| crystal | symmetry | system | functional | remark | net spin moment of the cell [μB] | largest spin moment on one atom [μB] |
|---|---|---|---|---|---|---|
| beta-HgS | F-43m, cubic | substitutional Pd on the Hg site, 1 in 16 | r2SCAN+rVV10 | - | 2.074 | 0.809 |
| ordered In0.25Ga0.75S | R3m, rhombohedral | substitutional Sn on the Ga site (site 1 of 3), 1 in 12 | LDA | doubtful | 0.399 | 0.050 |
| MgZn2O3 (magnesium zinc oxide) | P-3m1, trigonal | neutral Zn-site vacancy (site 2 of 2), 48-atom cell | r2SCAN+rVV10 | - | 2 | 0.189 |
| TiMnRhSn | F-43m | neutral Sn vacancy, 32-atom cell | rev-vdW-DF2 | doubtful: the moment doesn't fit the electron count, so bands are partly filled on this k-mesh | 3.78 | 1.147 |
| ordered In0.6Ga0.4N | R3m, rhombohedral | neutral native N interstitial, 30-atom cell | r2SCAN+rVV10 | doubtful: the moment doesn't fit the electron count, so bands are partly filled on this k-mesh | 1.125 | 0.337 |
| MoBiF6 (molybdenum bismuth fluoride) | R-3, rhombohedral | neutral Bi antisite on the Mo site, 32-atom cell | LDA | - | 9 | 2.858 |
| K2MgH4Cr2O10 | P-1, triclinic | substitutional vanadium on the Cr site, 1 in 6 | r2SCAN | doubtful: the cell isn't fully relaxed | 1 | 0.520 |
| stannite-type ZnCu2GeTe4 | - | substitutional Co on the Cu site, 1 in 8 | MS1 | doubtful: the moment doesn't fit the electron count, so bands are partly filled on this k-mesh | 2.373 | 2.191 |